Simulation summary

## ordered Ga₀.₆₂₅Al₀.₃₇₅As in #38
PET-OMAD-S (machine-learned potential) results
largest normal-mode wavenumber at the simulation cell's Brillouin-zone center: 358.1 cm⁻¹

## cubic BaFeO3 in Pm-3m, at 3 GPa
r²SCAN+SOC results
computed E_g: 0.0 eV

## CuAuGaBO4 in I-4
PBEsol results
DOS near E_F (about ±0.2 eV): 0.633 states/eV per atom

## NbV2Al in I4/mmm
PBEsol results
computed E_g: 0.0 eV

## Ge₃Si₂C in #119
GFN1-xTB (tight binding) results
lowest zone-center optical phonon frequency (negative if imaginary): 61.54 cm⁻¹

## MoTiCN in #119
PET-MAD-S 1.6 (machine-learned potential) results
average volume per atom: 10 Å³ per atom

## RbCl2F in P4/mmm, -0.5% uniaxial strain along [100]
PET-MAD-S 1.6 (machine-learned potential) results
average volume per atom: 27 Å³ per atom

## PdMg₅ in #123
SCAN results
DOS near E_F (about ±0.2 eV): 0.326 states/eV per atom

## BiNiSc₂ in #38
r2SCAN results
remark: without LO-TO splitting
highest-frequency Γ mode without LO–TO splitting: 224 cm⁻¹

## BeK₂Rb₂AsP in #160, [112̄0] axis strained uniaxially by -1%
PBEsol results
lowest zone-center optical phonon frequency (negative if imaginary): 38.73 cm⁻¹

## GaTi₂N in #166
r²SCAN+rVV10 results
DOS near E_F (about ±0.2 eV): 0.404 states/eV per atom
avg. Fermi velocity v_F: 3.564 10⁵ m/s

## ordered Mg₀.₂Hg₀.₄Zn₀.₄Te in #160
PET-OMat-S (machine-learned potential) results
average volume per atom: 33 Å³ per atom